DFT results

## Ti3C2As in P63/mmc, neutral C vacancy, 48-atom cell
DFT-r2SCAN results
density of states within about 0.4 eV of the Fermi energy: 0.436 states/eV per atom

## Ga8Al2AsPSb8 in Cm
DFT-r2SCAN results
density of states within about 0.4 eV of the Fermi energy: 0.044 states/eV per atom
energy of mixing ΔE_mix (reference states: Ga4AlAsSb4 and Ga4AlPSb4, both in space group R3m): -0.350 meV per atom

## YSc2AlC in P4/mmm, neutral Al self-interstitial (Al(i)), 30-atom cell
DFT-HSE06 results
density of states within about 0.4 eV of the Fermi energy: 0.246 states/eV per atom

## Mg2LaPd in Cmcm, Pb substitutional on Mg (PbMg), 1 in 12
DFT-HSE06 results
density of states within about 0.4 eV of the Fermi energy: 0.439 states/eV per atom

## LaYAsSb in R3m, neutral Sb-on-As antisite, 28-atom cell
DFT-r2SCAN results
density of states within about 0.4 eV of the Fermi energy: 0.121 states/eV per atom

## In2BSb3 in I-4m2, S substitutional on Sb (SSb) (next to 2 B), 1 in 15
HISS results
remark: doubtful: a missing or small moment may come from starting with too little spin, or none
density of states within about 0.4 eV of the Fermi energy: 0.118 states/eV per atom

## AlB2-type MnB2 in P6/mmm, In substitutional on Mn (InMn), 1 in 8
AM05 results
density of states within about 0.4 eV of the Fermi energy: 0.371 states/eV per atom
spin polarisation of the electronic states near the Fermi level: 5.25 %
M_tot per cell: 3.643 μ_B
max. atomic spin moment ms: 2.683 μ_B

## Ca2Pt7ZnP3 in I-4m2, neutral Pt vacancy (VPt) (site 1 of 4), 26-atom cell
DFT-r2SCAN results
density of states within about 0.4 eV of the Fermi energy: 0.329 states/eV per atom

## YRhGe in Pnma, neutral H in an interstitial position (H(i)), 24-atom cell
SOGGA11 results
density of states within about 0.4 eV of the Fermi energy: 0.495 states/eV per atom

## Hf3TiBi2P2 in P3m1, O substitutional on P (OP) (next to 3 Hf and 3 Ti), 12.5% O
DFT-HSE06 results
density of states within about 0.4 eV of the Fermi energy: 0.286 states/eV per atom

## Ta3B2 in P4/mbm, Zn substitutional on Ta (ZnTa) (6-fold site), 1 in 18
DFT-HSE06 results
density of states within about 0.4 eV of the Fermi energy: 0.259 states/eV per atom

## FeBi2 in I4/mcm, Cd substitutional on Bi (CdBi), 1 in 16
DFT (LDA) results
density of states within about 0.4 eV of the Fermi energy: 0.877 states/eV per atom
spin polarisation of the electronic states near the Fermi level: -55.66 %
max. atomic spin moment ms: 2.658 μ_B

## Ag15In4Sb in P4/mmm
r2SCAN+D4 results
density of states within about 0.4 eV of the Fermi energy: 0.283 states/eV per atom

## BaAu2In in R-3m, La substituting for Ba, 1 in 8
optB88-vdW results
density of states within about 0.4 eV of the Fermi energy: 0.585 states/eV per atom

## A15 V3Pd in Pm-3n, Ru substitutional on Pd (Ru(Pd)), 1 in 8
DFT-PBEsol results
density of states within about 0.4 eV of the Fermi energy: 1.244 states/eV per atom

## Hf3Ta2Ga3 in P-31m, neutral Ta on the Ga site (TaGa), 48-atom cell
DFT-r2SCAN results
density of states within about 0.4 eV of the Fermi energy: 0.507 states/eV per atom